chalcopyrite MgSiP2 (I-42d), face: (2 1 1) by r2SCAN+rVV10 => proportion of the equilibrium crystal habit covered by {211} faces 0.0 %
SrSi2O5 (P-1), face: (2 1 1) by r2SCAN+rVV10 (remark: with most of the surface rearranged) => proportion of the equilibrium crystal habit covered by {211} faces 17 %
chalcopyrite LiGaTe2 (I-42d), face: (2 1 1) by r²SCAN => proportion of the equilibrium crystal habit covered by {211} faces 0.0 %